First-principles data

When cubic intermetallic ScTiNi4 (F-43m) is calculated with AM05 (remark: doubtful: it includes the strain energy of another functional's geometry), the ΔE_f is -0.42 eV per atom. When tetragonal intermetallic AgCu2AuSn2 (I4mm) is calculated with vdW-DF-cx, the ΔE_f is 0.00 eV per atom. When monoclinic Al2S2Te (C2/m) is calculated with rVV10, the ΔE_f is -0.87 eV per atom. When monoclinic ordered Mg0.5Zn0.5Se0.5Te0.5 (Cc) is calculated with DFT (PBEsol), the ΔE_f is -0.76 eV per atom. We ran TM on Hf2SnN MAX phase (P63/mmc) and found that its ΔE_f is -1.19 eV per atom. We ran SOGGA on RaBaSe2 (R-3m) and found that its ΔE_f is -1.94 eV per atom. We ran DFT (PBEsol) on Ca2Rh3Mg (R-3m) and found that its ΔE_f is -0.36 eV per atom. We ran DFT (PBEsol) on tetragonal SrNbO3 and found that its ΔE_f is -2.93 eV per atom.